Computed values

bare, unpassivated (110) In0.5Ga0.5As, I atom (bonded to In of the surface) of reacted SiH2I2 (split into H2ISi (on As) and I (on In)), θ = 0.69 nm⁻²; r2SCAN+rVV10 (remark: the alloy is an ordered stand-in; other products may be lower); bond length between adsorbate I and surface In 2.73 Å; height above the topmost non-hydrogen atom of the adsorbate-free surface 2.0 Å